First-principles data

titanium tantalum germanide TiTa5Ge3 (No. 146); MS1; energy of formation 0.02 eV per atom